r²SCAN gives CaCuZnMnSe4 in P3m1 a formation energy per atom of -1.04 eV atom⁻¹.

r2SCAN+rVV10 predicts that Al2HfSe5 in P21/m has a formation energy per atom of -1.14 eV atom⁻¹.

r²SCAN gives V₈WGe in C2/m a formation energy per atom of -0.13 eV atom⁻¹.

r²SCAN gives CuMgMo2N3 in P3m1 a formation energy per atom of -0.70 eV atom⁻¹.

r2SCAN+rVV10 gives cinnabar mercury telluride a formation energy per atom of -0.15 eV atom⁻¹. As measured, HgTe (F-43m) has a formation enthalpy of -33.9 kJ/mol (298 K).

r2SCAN+rVV10 gives In₂Ge₂S₃ in P3̄m1 a formation energy per atom of -0.50 eV atom⁻¹.

r2SCAN+U+rVV10 gives YVI5 in C2/m a formation energy per atom of -1.24 eV atom⁻¹.

r²SCAN gives BaHgGe2O6 in P-1 a formation energy per atom of -1.89 eV atom⁻¹.

r²SCAN predicts that SrNiAg in Cmcm has a formation energy per atom of 0.02 eV atom⁻¹.

BEEF-vdW predicts that Cr₆CoGa₃ in P4/mmm has a formation energy per atom of -0.01 eV atom⁻¹.

r²SCAN gives BeCN₂ in Cc a formation energy per atom of -0.49 eV atom⁻¹.

r²SCAN predicts that ThSe2 in P-62m has a formation energy per atom of -2.01 eV atom⁻¹.